First-principles data

[PBEsol] KLaTi₂O₆ [#38], -2% biaxial strain in the (001) plane: longest O bond length in the first coordination shell = 1.977 angstrom, perpendicular strain ε_⊥ along the (001) normal = 1.462 %
[r²SCAN+rVV10] Zr₂W₂C₃ [#160], +1% biaxial strain in the (0001) plane: electronic DOS in a window of about ±0.2 eV centered on the Fermi energy = 0.441 states/eV per atom